Computed values

We ran DFT-HSE06 on a SnSO4(101) slab in Pnma (terminated by half a layer of Sn over 2 O, from the bulk band edges) and found that its E_vac − E_CBM is 1.83 eV.